Computed values

| formula | system | method | remark | result |
|---|---|---|---|---|
| gaseous PtS2⁺ | quartet, rearranged, cation of: platinum disulfide | B2GP-PLYP-D3(BJ)//ωB97X-D3(BJ) | the doublet is spin-contaminated, so the true gap may differ much; a ground state's spin is unsure | electronic energy difference E(doublet) − E(quartet) -0.09 eV |
| RuH(PF₂)* fragmentation step giving RuH* + PF₂* on an Ru(0001) slab | - | rev-vdW-DF2 | this method puts whole depositions too far uphill | reaction energy for separately adsorbed reactants and products 0.12 eV |